Computed values

Within r2SCAN+rVV10, 3-hexyne adsorbed on OH-terminated amorphous SiO<sub>2</sub> (4.1 OH nm⁻²) (1.45 nm² supercell) (remark: not checked against measurements; one patch of a glass that a learned potential made; the slab has a lower form) is found to have a molecular adsorption energy (negative if bound) of -0.88 eV.

RuO4 adsorbed on a full inhibitor layer of CF3COOH (bound by CF3COOH + NH2* → C2O2F3* + NH3; 3.4 per nm²), less one molecule per cell, on non-crystalline Si<sub>3</sub>N<sub>4</sub> with 4.3 surface NH<sub>2</sub> and 4.3 surface NH per square nanometer (1.16 nm² supercell) was studied in r2SCAN+rVV10 (remark: not checked against measurements; one patch of a glass that a learned potential made; the slab has a lower form), where its molecular adsorption energy (negative if bound) equals -0.61 eV.

Dicarbonyl(methylcyclopentadienyl)(nitrosyl)molybdenum adsorbed on a full inhibitor layer of acetic acid (bound by AcOH → C2H3O2* + ½ H2; 7.4 per nm²) on clean W(110) (1.48 nm² supercell) was studied in rev-vdW-DF2//r2SCAN+rVV10 (remark: not checked against measurements), where its molecular adsorption energy (negative if bound) equals -0.43 eV.

Within r2SCAN+rVV10, trimethoxy(propyl)silane adsorbed on clean TiN(100) (1.16 nm² supercell) (remark: not checked against measurements; crowded by its periodic images) is found to have a molecular adsorption energy (negative if bound) of -2.31 eV.